Formula, Space group, System, Functional, Specific surface energy [J/m^2]
Bi3SbTe6 (11-20), #160, -, r2SCAN+D4, 0.52
MgCu4In (100), #216, another cut, DFT (r2SCAN), 1.39
YMgCu4 (100), #216, -, DFT (r2SCAN), 1.46
orthorhombic dicalcium germanide (100), -, -, r2SCAN+rVV10, 0.84